Calculated properties

Within PET-MAD-S 1.6 (machine-learned potential), RhCu5 [Cmmm, No. 65] is found to have a formation enthalpy of 0.01 eV/atom.

Zr2PbGeS6Se2 [Cm, No. 8] ((100) biaxial strain, ε = -0.5%) was studied in HISS, where its calculated E_g^dir equals 1.526 eV.

MgZr3N [Pm-3m] was studied in PET-OMAD-S (machine-learned potential) (remark: without LO-TO splitting), where its top zone-centre optical mode equals 543 1/cm.

Within PBEsol+SOC, PtCu2In [P4/mmm, No. 123] is found to have a N(E) within ~0.2 eV of E_F of 0.392 states/eV per atom.

Within DFT-LDA, Cd3GeI8 [R-3m, No. 166] is found to have a m_e* of 0.40 mₑ.

Within HSE06 hybrid DFT, Ti2HfZn [I4/mmm, No. 139] is found to have a calculated band gap E_g of 0.00 eV.

Within LAK, MnTiF6 [Fm-3m, No. 225] (-1% strain applied along the [111] axis) is found to have a magnetic moment of 0.62 μ_B/atom.

In4AsSb3 [R3m] was studied in DFT-LDA (remark: doubtful: it includes the strain energy of another functional's geometry), where its formation enthalpy equals -0.09 eV/atom.

Within HSEsol, Nb4Co4Ga2BiSb [I-4] is found to have a calculated E_g^dir of 1.306 eV.

YTi2Rh3 [P4/mmm] (on the lattice of YHf2Rh3) was studied in HSE06 hybrid DFT, where its lowest optical phonon frequency at Γ (imaginary shown as negative) equals 50.09 1/cm.

Within r2SCAN meta-GGA, Nb5WC3 [P3m1] is found to have a phonon resistivity ρ_ph perpendicular to c at T = 300 K of 23.35 μΩ·cm, a c-axis electron-phonon resistivity at 300 K of 19.34 μΩ·cm, a λ of 0.265 and an electron mean free path at 300 K of 10.44 nm.

Within AM05, BaAgSn [P-6m2, No. 187] (remark: doubtful) is found to have a N(E) within ~0.2 eV of E_F of 0.393 states/eV per atom.